r2SCAN+rVV10 predicts that the etch step (*Ge)2(*GeH)Ge(SH) + H2O(g) + H2O(g) → (*Ge)2Ge(OH)(SH) + *GeH2 + H2O(g) (H2O breaking the Ge-Ge dimer bond, with a second H2O as the proton's relay) on one-SH-one-H-per-dimer Ge(100)-(2×1) with all SH on the same side of the row (site Ge starting with bonds to S at 2.26 Å and to Ge at 2.45, 2.46, 2.50 Å, 1.28 nm² cell) (remark: this method missed its lab check on barriers) has an activation barrier relative to the adsorbed state of 1.46 eV, a transition-state energy vs. reactants at infinite separation of 0.40 eV, a transition-state energy relative to the adsorbed products of 0.84 eV and an overall activation energy with desorption included, taken as the largest climb from any state to a later one of 1.46 eV.
HSE06-D3(BJ)//r2SCAN+rVV10 gives the reaction SnH2* → SnH* + H* (decomposition of an adsorbed fragment; the group's H moves to a surface Ge atom that is bonded to its site) bridging neighbouring atoms of two dimers in one row (Si and Si) on otherwise clean pseudomorphic Si₀.₅Ge₀.₅(001)-2×1 on Si (−2.0% in-plane strain) (lateral cell area of 2.36 nm²) (remark: r2SCAN+rVV10 missed its lab check on barriers; a state with two lone dangling bonds may have a lower, spin-polarized form; one random arrangement of the alloy) an activation barrier of 0.63 eV and a backward reaction barrier of 0.71 eV.
rev-vdW-DF2//r2SCAN+rVV10 predicts that the reaction AlMe3 → AlMe2* + Me* (dissociative adsorption) on bare Cu(100) (1.01 nm² cell) (remark: r2SCAN+rVV10 missed its lab check on barriers; the saddle may be that of another motion) has an activation barrier relative to the adsorbed state of 0.29 eV, a saddle-point energy relative to the separated reactants of -0.66 eV, a backward reaction barrier of 0.13 eV and an overall kinetic barrier (largest cumulative energy climb between any state and a later one) of 0.29 eV.
rev-vdW-DF2//r2SCAN+rVV10 predicts that the etch step (*N)2(*NH)Si(OCH3) + H2O(g) → (*N)2(*NH)Si(OH) + CH3OH(g) (H2O replacing OCH3) on β-Si₃N₄(0001) with NH₂ and NH coverages of 6.0 and 6.0 nm⁻² (1.50 nm² slab model) (remark: r2SCAN+rVV10 missed its lab check on barriers; a lower path may exist) has an activation barrier relative to the adsorbed reactants of 2.35 eV, a relative TS energy (separated reactants = 0) of 1.86 eV and a backward activation energy E_a,b (adsorbed products as reference) of 2.66 eV.
ωB97M-V//r2SCAN+rVV10 gives the reaction O-H* + InMe3 → O-InMe2* + CH4 (first ligand exchange) on amorphous Al₂O₃ surface bearing 7.2 OH groups per nm² (lateral cell area of 1.11 nm²) (remark: r2SCAN+rVV10 missed its lab check on barriers; one patch of a glass that a learned potential made) an activation barrier relative to the adsorbed state of 0.70 eV, a saddle-point energy relative to the separated reactants of -0.57 eV and an energy barrier of the reverse surface reaction, from adsorbed products of 1.96 eV.
HSE06-D3(BJ)//r2SCAN+rVV10 predicts that the reaction O-TaCl4* + H2 → O-TaHCl3* + HCl (co-reactant's ligand exchange; following O-H* + TaCl5 → O-TaCl4* + HCl; the grafted Ta is bonded to one O and one OH of the surface) on (101) surface of α-cristobalite SiO₂ with 4.9 Q³ silanols per nm² (lateral cell size 1.63 nm²) (remark: r2SCAN+rVV10 missed its lab check on barriers) has an energy barrier relative to the adsorbed reactants of 1.22 eV, a relative energy of the TS (separated reactants = 0) of 1.10 eV, a reverse energy barrier from the product state before desorption of 0.23 eV and an effective barrier with desorption included (largest climb from any state to a later one along the reaction path) of 1.29 eV.
rev-vdW-DF2//r2SCAN+rVV10 gives the etch step NF3(g) → F (on 1 Si) + NF2 (on 1 Si) (NF3 breaking its N-F bond) on bare Si(111)-(2×2) with adatoms and rest atoms (A = 1.54 nm² per surface cell) (remark: not checked against measurements) an activation barrier relative to the adsorbed state of 0.22 eV, a transition-state energy vs. reactants at infinite separation of 0.03 eV, a backward reaction barrier of 4.72 eV and an overall barrier height, max(E_j − E_i) for state j after state i of 0.22 eV.
rev-vdW-DF2//r2SCAN+rVV10 predicts that the reaction Ru(EtCp)2 → C14H17Ru* + H* (dissociative adsorption) on bare Ir(111) (1.02 nm² cell) (remark: r2SCAN+rVV10 missed its lab check on barriers; a lower path may exist; other bonds change too) has an activation barrier relative to the adsorbed state of 0.87 eV.
rev-vdW-DF2//r2SCAN+rVV10 gives the ligand transfer F* + SiHCl(CH3)2 → H* + SiFCl(CH3)2, which hands H to a top In atom (originally bonded to 6 F) on (01-12)-oriented InF₃ surface (A = 1.17 nm² per surface cell) (remark: r2SCAN+rVV10 missed its lab check on barriers; other bonds change too) an activation barrier from an intermediate of 0.32 eV, a transition-state energy vs. reactants at infinite separation of -0.22 eV, a transition-state energy relative to the adsorbed products of 0.84 eV and an overall activation energy with desorption included, taken as the largest climb from any state to a later one of 0.74 eV.
HSE06-D3(BJ)//r2SCAN+rVV10 gives the ligand transfer F* + CCl4 → Cl* + CFCl3, which hands Cl to a top Zn atom (originally bonded to 5 F) on (110)-oriented ZnF₂ surface (A = 1.65 nm² per surface cell) (remark: r2SCAN+rVV10 missed its lab check on barriers; the saddle may be that of another motion) an activation barrier relative to the adsorbed state of 1.17 eV, a transition-state energy vs. reactants at infinite separation of 0.50 eV, a transition-state energy relative to the adsorbed products of 1.60 eV and an overall activation energy with desorption included, taken as the largest climb from any state to a later one of 1.17 eV.
RPBE//r2SCAN+rVV10 gives the reaction O-H* + ZrCp(NMe2)3 → O-Zr(C5H5)(NMe2)2* + HNMe2 (first ligand exchange) on hydroxylated wurtzite ZnO(10-10) with 3.0 singly coordinated (terminal) OH, 3.0 bridging OH and 3.0 H₂O per nm² (lateral cell area of 1.34 nm²) (remark: r2SCAN+rVV10 missed its lab check on barriers; a higher saddle may lie on the way; the saddle covers only a later part of the step; the saddle may be that of another motion) an activation energy (largest minimum-to-saddle rise) of 0.44 eV, a saddle-point energy relative to the separated reactants of 1.08 eV and an overall reaction barrier, maximum energy rise from any state to a subsequent state, including product desorption of 1.08 eV.
HSE06-D3(BJ)//r2SCAN+rVV10 gives the ligand transfer Cl* + Hacac → acac* + HCl, which hands acac to a top La atom (originally bonded to 8 Cl) on (10-10)-oriented LaCl₃ surface (A = 1.96 nm² per surface cell) (remark: r2SCAN+rVV10 missed its lab check on barriers; a lower path may exist) an activation barrier relative to the adsorbed state of 0.86 eV, a transition-state energy vs. reactants at infinite separation of -0.48 eV, a transition-state energy relative to the adsorbed products of 0.08 eV and an overall activation energy with desorption included, taken as the largest climb from any state to a later one of 1.09 eV.
HSE06-D3(BJ)//r2SCAN+rVV10 gives the reaction GaCl2* + H* → GaCl* + HCl(g) (elimination from an adsorbed fragment; the group's Cl leaves with the other site's H) at two bonded surface atoms (Ga-H and N-GaCl2) on otherwise clean GaN(10-10) (1.32 nm² cell) (remark: not checked against measurements; the products lie above the transition state; the saddle covers only part of the step; the surface rearranged as it relaxed) an activation barrier of 0.64 eV and an overall reaction barrier, maximum energy rise from any state to a subsequent state, including product desorption of 1.95 eV.
HSE06-D3(BJ)//r2SCAN+rVV10 gives the reaction H2Se(g) → SeH* + H* (dissociative adsorption) at the two atoms of one dimer (bare As and bare As) on bare c(4×4)β-reconstructed GaAs(001) surface (mid-block dimer, 1.28 nm² periodic cell) (remark: r2SCAN+rVV10 missed its lab check on barriers) an activation barrier relative to the adsorbed state of 1.12 eV, a saddle-point energy relative to the separated reactants of 0.79 eV, a backward reaction barrier of 0.27 eV and an overall kinetic barrier (largest cumulative energy climb between any state and a later one) of 1.12 eV.
rev-vdW-DF2//r2SCAN+rVV10 gives the ligand transfer F* + SiCl3(CH3) → Cl* + SiFCl2(CH3), which hands Cl to a top Al atom (originally bonded to 4 F and 2 O) on amorphous-phase AlOF (A = 1.39 nm² per surface cell) (remark: r2SCAN+rVV10 missed its lab check on barriers; one site of one small amorphous model; the barrier may be largely the molecule's release from another site; the starting site has a lower form) an activation barrier relative to the adsorbed state of 1.10 eV, a transition-state energy vs. reactants at infinite separation of 0.54 eV, a transition-state energy relative to the adsorbed products of 1.36 eV and an overall activation energy with desorption included, taken as the largest climb from any state to a later one of 1.10 eV.
RPBE//r2SCAN+rVV10 gives the reaction CH3* + H* → CH4(g) (recombinative desorption) at two bonded surface atoms (Ga-CH3 and N-H) on otherwise clean (10-10)-oriented Al₀.₅Ga₀.₅N surface (lateral cell area of 1.27 nm²) (remark: r2SCAN+rVV10 missed its lab check on barriers; one random arrangement of the alloy) an activation barrier of 2.34 eV and an energy barrier of the reverse surface reaction, from adsorbed products of 1.13 eV.
rev-vdW-DF2 on r2SCAN+rVV10 geometries predicts that the reaction Ti-O + H2S → Ti-SH + H-O of one molecule with one Ti-O bond in amorphous phase of TiO₂ (one bond chosen for a low-lying TS, d(Ti–O) = 1.88 Å, ∠Ti–O–Ti = 94° and 131° from this bond, 6 O on the attacked Ti, 3 Ti on the leaving O) (remark: barely checked against measurements; a learned potential made the glass; other bonds change too; probably about 0.2 eV too low, to judge by coupled cluster on molecules; the search is unsure in glasses with a metal; the attacked bond doesn't fully break; a higher saddle may lie on the way) has an activation energy relative to the molecule's lowest-energy state next to the bond of 0.52 eV.
RPBE//r2SCAN+rVV10 predicts that the reaction NH3(g) + C2H5* → NH2* + C2H6(g) (exchange with a surface group; the molecule's H atom bonds to the surface group's C atom, and the rest of the molecule stays on the surface) at a surface Al atom on (11-20)-oriented AlN surface, otherwise free of adsorbates (H on an adjacent N atom, 1.07 nm² surface cell) (remark: not checked against measurements) has an energy barrier relative to the adsorbed reactants of 1.31 eV and a relative energy of the TS (separated reactants = 0) of 0.16 eV.
HSE06-D3(BJ)//r2SCAN+rVV10 with a ωB97M-V cluster correction gives the reaction H* + Cl* → HCl(g) (recombinative desorption) at neighbouring atoms of two dimers in one row (Ge-H and Sn-Cl) on otherwise H-covered Ge(001)-2×1 (2.56 nm² cell) (remark: r2SCAN+rVV10 missed its lab check on barriers; no saddle was found) an activation barrier of 2.25 eV.
r2SCAN+rVV10 gives the reaction Si-O + HBr → Si-Br + H-O of one molecule with one Si-O bond in amorphous phase of HfSiO₄ (at one 1.61 Å bond between the attacked Si (bonded to 4 O) and the leaving O (bonded to 1 Si and 1 Hf, bond angle 109°), selected for its low transition state) (remark: barely checked against measurements; a learned potential made the glass; other bonds change too; probably about 0.2 eV too low, to judge by coupled cluster on molecules; the search is unsure in glasses with a metal; the molecule is no longer intact at the start; the attacked bond doesn't fully break; a higher saddle may lie on the way) an activation energy relative to the molecule's lowest-energy state next to the bond of 0.55 eV.
HSE06-D3(BJ)//r2SCAN+rVV10 gives the reaction ZnEt2 → ZnEt* + Et* (dissociative adsorption) on pristine InP(110) surface (lateral cell area of 1.47 nm²) (remark: r2SCAN+rVV10 missed its lab check on barriers) an activation barrier relative to the adsorbed state of 0.25 eV, a saddle-point energy relative to the separated reactants of -1.02 eV, a backward reaction barrier of 0.62 eV and an overall kinetic barrier (largest cumulative energy climb between any state and a later one) of 0.25 eV.
rev-vdW-DF2//r2SCAN+rVV10 predicts that the reaction O-Ta(NMe2)4* + H2O → O-Ta(NMe2)3(OH)* + HNMe2 (co-reactant's ligand exchange; following O-H* + Ta(NMe2)5 → O-Ta(NMe2)4* + HNMe2; the grafted Ta is bonded to one O of the surface) on hydroxylated (0001) slab of hexagonal La₂O₃ bearing 10.0 OH per square nanometer of surface (lateral cell area of 1.20 nm²) (remark: r2SCAN+rVV10 missed its lab check on barriers; a higher saddle may lie on the way; the barrier may be largely the molecule's release from another site) has an activation barrier relative to the adsorbed state of 0.86 eV, a saddle-point energy relative to the separated reactants of 0.08 eV and an energy barrier of the reverse surface reaction, from adsorbed products of 1.01 eV.
HSE06-D3(BJ)//r2SCAN+rVV10 gives the ligand transfer F* + TiCl4 → Cl* + TiFCl3, which hands Cl to a top Hf atom (originally bonded to 6 F) on amorphous-phase HfF₄ (A = 1.39 nm² per surface cell) (remark: r2SCAN+rVV10 missed its lab check on barriers; a higher saddle may lie on the way; a lower path may exist; one site of one small amorphous model) an activation barrier relative to the adsorbed state of 0.11 eV, a transition-state energy vs. reactants at infinite separation of -0.77 eV and a transition-state energy relative to the adsorbed products of 0.06 eV.
r2SCAN+rVV10 gives the ligand transfer O* + SOBr2 → O-SOBr* + Br*, which hands Br to a top In atom (originally bonded to 5 O) on bare (111) facet of bixbyite-structured In₂O₃ (A = 1.78 nm² per surface cell) (remark: not checked against measurements; the barrier may be largely the molecule's release from another site) an activation barrier relative to the adsorbed state of 0.50 eV, a transition-state energy vs. reactants at infinite separation of -0.64 eV and a backward reaction barrier of 1.05 eV.
r2SCAN+rVV10 gives the reaction Ga(C2H5)3(g) → Ga(C2H5)2* + C2H5* (dissociative adsorption) at the two atoms of one dimer (bare As and bare As) on bare c(4×4)β-reconstructed AlAs(001) surface (mid-block dimer, 1.28 nm² periodic cell) (remark: this method missed its lab check on barriers) an activation barrier relative to the adsorbed state of 1.25 eV, a saddle-point energy relative to the separated reactants of 0.43 eV and an overall kinetic barrier (largest cumulative energy climb between any state and a later one) of 1.25 eV.
HSE06-D3(BJ)//r2SCAN+rVV10 gives the etch step (*C)2(*CH)CH + CH3(g) → (*C)2(*CH)C• + CH4(g) (CH3• taking H) on diamond(100)-(2×1) with each dimer atom capped by one H (1.01 nm² slab model) (remark: this method missed its lab check on barriers; semilocal DFT tends to lower or remove radicals' barriers) an activation barrier relative to the adsorbed reactants of 0.45 eV, a relative TS energy (separated reactants = 0) of 0.33 eV and a backward activation energy E_a,b (adsorbed products as reference) of 0.58 eV.
r2SCAN+rVV10 predicts that the reaction AlMe2Cl → AlMeCl* + Me* (dissociative adsorption) on pristine TiN(100) surface (lateral cell area of 1.16 nm²) (remark: this method missed its lab check on barriers; its electronic state is in doubt) has an activation barrier relative to the adsorbed state of 1.90 eV, a saddle-point energy relative to the separated reactants of -0.51 eV and a backward reaction barrier of 0.05 eV.
r2SCAN+rVV10 predicts that the reaction Si-C + CH3OH → Si-OCH3 + H-C of one molecule with one Si-C bond in hydrogenated amorphous silicon-carbon alloy (a-SiC:H) with 42 at.% H (model composition Si₄₀C₄₄H₆₀) (for the bond with the lowest-energy transition state found) (remark: barely checked against measurements; the glass is a bond-switching model; probably about 0.2 eV too low, to judge by coupled cluster on molecules; the attacked bond doesn't fully break) has an activation energy relative to the molecule's lowest-energy state next to the bond of 1.38 eV.
RPBE//r2SCAN+rVV10 gives the reaction NH2* → NH* + H* (ligand's decomposition on a metal; following NH3 → NH2* + H) on bare Al(111) (1.10 nm² cell) (remark: not checked against measurements) an activation barrier of 1.30 eV and a backward reaction barrier of 1.43 eV.
rev-vdW-DF2//r2SCAN+rVV10 predicts that the reaction Ga(C2H5)3(g) → Ga(C2H5)2* + C2H5* (dissociative adsorption; Ga(C2H5)2 goes to the N atom and C2H5 to the In atom) at two top atoms that face each other across a trough (bare In and bare N) on clean InN(10-10) (1.61 nm² cell) (remark: r2SCAN+rVV10 missed its lab check on barriers) has an activation barrier relative to the adsorbed state of 0.04 eV, a saddle-point energy relative to the separated reactants of -1.76 eV and a backward reaction barrier of 0.32 eV.
PBE0-D3(BJ) on r2SCAN+rVV10 geometries gives the reaction Si-Si + HBr → Si-Br + H-Si of one molecule with one Si-Si bond in hydrogenated a-Si containing 10 atomic percent hydrogen (represented by H₁₂Si₁₀₈) (at one 2.33 Å bond selected for its low-energy transition state, attacked Si coordinated to 4 Si, leaving Si to 4 Si at 89°, 111° and 134° to that bond) (remark: barely checked against measurements; a learned potential made the glass; other bonds change too; probably about 0.2 eV too low, to judge by coupled cluster on molecules; the attacked bond doesn't fully break) an activation energy relative to the molecule's lowest-energy state next to the bond of 0.41 eV.
RPBE//r2SCAN+rVV10 predicts that the reaction Si2Cl6 → SiCl3* + SiCl3* (dissociative adsorption; SiCl3 = trichlorosilyl) on bare amorphous InGaZnO4 (1.16 nm² cell) (remark: r2SCAN+rVV10 missed its lab check on barriers; a barrierless path may exist; one patch of a glass that a learned potential made) has an activation energy, taken as the largest minimum-to-saddle rise of 0.12 eV, a relative energy of the TS (separated reactants = 0) of 0.55 eV, a ΔE‡_rev of 1.71 eV and an overall kinetic barrier (largest E_later − E_earlier over all pairs of states) of 0.55 eV.